Calculated properties

[HSE06 hybrid DFT] ordered AlP0.125As0.875 (R3): calculated widest gap near the Fermi level = 1.093 eV, calculated gap between filled and empty levels = 1.093 eV
[HSE06 hybrid DFT] Al4Mo (Cm), substitutional Ag impurity at the Mo site (Ag_Mo) (11-fold site), 1 out of 6: density of states within about 0.4 eV of the Fermi level = 0.175 states/eV per atom
[DFT-LDA] Co2NiRh (I4/mmm): magnetic moment = 1.22 μB/atom
[HSE06 hybrid DFT] Cu4Sn2Sr (I4/mcm), substitutional Ba impurity at the Sr site (Ba_Sr), 1 out of 4: density of states within about 0.4 eV of the Fermi level = 0.252 states/eV per atom
[r2SCAN meta-GGA] (10-10)-oriented GdKTe2 surface (R-3m), 7.7 Å thick layer: largest spin moment on one atom = 7.079 μB
[rev-vdW-DF2] AgGa2S5Sb (P3m1), 2D slab, 2 layers thick: cleavage energy = 0.30 J/m2
[HSE06 hybrid DFT] (010)-oriented In2Ni surface (Fddd), 9.4 Å thick layer (remark: doubtful: it includes the strain energy of another functional's geometry): surface energy = 0.79 J/m2
[HSE06 hybrid DFT] A15 chromium, substitutional Hf impurity (Hf_Cr) (14-fold site), 1 out of 32: density of states within about 0.4 eV of the Fermi level = 0.455 states/eV per atom